Formula  Space group  measured  Theory  Result
tetragonal strontium copper borate (SrCu2(BO3)2)  I-42m, tetragonal  C11 258 GPa (tetragonal, low temperature)  r2SCAN  C11 242 GPa; C12 83.1 GPa; C13 38.0 GPa; C33 66.0 GPa; C44 7.4 GPa; C66 94.5 GPa
triclinic CsCuS6  P-1, triclinic  -  r2SCAN+rVV10  C45 -0.4 GPa; C46 0.0 GPa; C56 -0.2 GPa